MgAlO(PO₄) (P2₁/c) by r2SCAN+rVV10 -> D_calc 2.74 g/cm^3, energy relative to competing phases 11 meV/atom, cohesive energy per atom 5.90 eV atom⁻¹; vs experimental value: MgAlO(PO4) (α, monoclinic): density 2.71 g/cm³ (calculated from X-ray cell)
Zr₃TiPb₂N₂ (P3m1) by r2SCAN -> D_calc 9.18 g/cm^3, energy relative to competing phases 76 meV/atom, cohesive energy per atom 5.70 eV atom⁻¹, D(E_F) 0.47 per eV per atom
SrScPt (P4/nmm) by r2SCAN+rVV10 -> D_calc 6.80 g/cm^3, energy relative to competing phases 15 meV/atom, cohesive energy per atom 4.93 eV atom⁻¹, D(E_F) 1.02 per eV per atom
Sr₂SnS₄ (P2₁/m) by r2SCAN -> D_calc 3.67 g/cm^3, cohesive energy per atom 4.26 eV atom⁻¹; vs experimental value: Sr2SnS4 (orthorhombic): density 3.66 g/cm³ (alternative orthorhombic cell, X-ray density)
YTi₄N₆ (C2) by r2SCAN -> D_calc 4.90 g/cm^3, energy relative to competing phases 138 meV/atom, cohesive energy per atom 6.38 eV atom⁻¹, D(E_F) 0.20 per eV per atom
NbW4 (R-3m) by r2SCAN+rVV10 -> D_calc 17.06 g/cm^3, energy relative to competing phases 2 meV/atom, cohesive energy per atom 8.12 eV atom⁻¹, D(E_F) 0.37 per eV per atom
Mg₂Ga (P-62c) by r2SCAN -> D_calc 3.33 g/cm^3, energy relative to competing phases -3 meV/atom, cohesive energy per atom 2.24 eV atom⁻¹, D(E_F) 0.29 per eV per atom; vs experimental value: density 3.25 g/cm³ (single crystal, X-ray density)
HfNi2B2 (C2/c) by r2SCAN -> D_calc 10.14 g/cm^3, energy relative to competing phases 128 meV/atom, cohesive energy per atom 6.19 eV atom⁻¹, D(E_F) 0.58 per eV per atom
MgCdZn₂S₄ (I-42m) by r2SCAN -> D_calc 3.79 g/cm^3, energy relative to competing phases 25 meV/atom, cohesive energy per atom 3.28 eV atom⁻¹
CuMnP₂Se₆ (C2) by r2SCAN+rVV10 -> D_calc 4.80 g/cm^3, energy relative to competing phases 3 meV/atom, cohesive energy per atom 3.40 eV atom⁻¹, D(E_F) 0.33 per eV per atom
Zr₃Se₄ (Cmmm) by r2SCAN -> D_calc 6.24 g/cm^3, energy relative to competing phases 89 meV/atom, cohesive energy per atom 5.37 eV atom⁻¹, D(E_F) 0.56 per eV per atom
Li₃Cu₂O₄ (C2/m) by r2SCAN -> D_calc 4.04 g/cm^3, energy relative to competing phases 8 meV/atom, cohesive energy per atom 4.08 eV atom⁻¹, D(E_F) 0.26 per eV per atom
Zn2TeSe (P-4m2) by r2SCAN -> D_calc 5.48 g/cm^3, energy relative to competing phases 25 meV/atom, cohesive energy per atom 2.62 eV atom⁻¹
TaRu₇ (P-6m2) by r2SCAN -> D_calc 13.16 g/cm^3, energy relative to competing phases 39 meV/atom, cohesive energy per atom 6.60 eV atom⁻¹, D(E_F) 1.02 per eV per atom
Zr₃Cu₄Ge₄ (Immm) by r2SCAN -> D_calc 7.86 g/cm^3, energy relative to competing phases 16 meV/atom, cohesive energy per atom 4.90 eV atom⁻¹, D(E_F) 0.44 per eV per atom
Mg₂V₄O₉ (C2/c) by r2SCAN+U -> D_calc 4.36 g/cm^3